Task: estimate the r²SCAN+rVV10 result for HfO2 in space group Pca2₁ (No. 29) (film constrained in plane to the (111) net of the polar phase, biaxially strained by +1%, in its own energetically favored orientation) (remark: not checked against measurements).
Answer: energy difference from the polar Pca2_1 film, E − E_film(Pca2_1) 0.0 meV per formula unit